Calculated properties

Crystal  Symmetry  Theory  Electronic density of states near the Fermi level (within about 0.2 eV) [states/eV per atom]
Ni3Ag3Sn2  Pmm2  DFT-LDA  0.626